| Compound | Space group | Method | Volume per atom [Å³ per atom] |
|---|---|---|---|
| Cd<sub>7</sub>Se<sub>3</sub>Te<sub>4</sub> | R3m, #160 | Stillinger-Weber (force field) | 31.2 |